Calculated properties

Formula	System	Method	Remark	Unrelaxed +1 → 0 transition level above the valence band of monolayer MoS2 [eV]	Ionic relaxation energy in charge state 0 after a vertical transition from charge state +1 [eV]	Unrelaxed 0 → +1 transition level above the valence band of monolayer MoS2 [eV]	Ionic relaxation energy in charge state +1 after a vertical transition from charge state 0 [eV]	Mass-weighted atomic displacement on charge capture or emission, ΔQ (+1/0) [amu^½ Å]
Mo replacing Si near the interface of amorphous SiO2 on a single MoS2 layer	layer: amorphous SiO2, distance from interface 2: 3.1 Å, bonded atoms: 4 O	HSE06+D3(BJ)	one site in one model; includes a wider rearrangement of the stack; this method missed its lab check	1.49	1.09	-0.16	0.55	3.7